Simulation summary

We ran scalar-relativistic ωB97M-V on an isolated system of one neutral tellurium atom and one neutral gold atom (lowest electronic state found, classical scattering, repulsive part of the potential, vs. center-of-mass energy) (remark: not checked against measurements) and found that its transport cross section at 100 eV is 5.78 Å², its transport cross section at 300 eV is 3.87 Å², its transport cross section at 1000 eV is 2.25 Å² and its transport cross section at 3000 eV is 1.26 Å².
We ran rev-vdW-DF2 on r2SCAN+rVV10 geometries on one He atom in amorphous organosilica (SiCOH) with a quarter of its siloxane linkages replaced by Si-CH2-Si (represented by Si32C16O48H32) (at one cell's limiting aperture, a ring window of 7 Si, 1 C and 6 O atoms, centered 2.03 Å from the closest atom of the undeformed glass, nearest contact He–O 2.25 Å) (remark: not checked against measurements; the glass is a bond-switching model) and found that its permeation activation energy E_P (maximum along the most favorable pathway through the glass, measured from the free gas) is 0.43 eV and its diffusion activation energy E_D (maximum along the most favourable pathway through the glass, measured from the most stable site) is 0.48 eV.
We ran ωB97M-V//ωB97X-D3(BJ) on gaseous TiO(OH)⁻ (triplet, anion of: hydroxooxotitanium) (remark: the singlet is spin-contaminated, so the true gap may differ much; a ground state's spin is unsure) and found that its singlet–triplet electronic energy gap (E_S − E_T) is 0.00 eV.
When AlN (wurtzite) ((0001) layer biaxially strained by -2%) is calculated with PBEsol (remark: not checked against measurements), the static dielectric constant in the c-plane, strain-clamped is 7.95 and the κ_33 (static, fixed strain) is 9.41.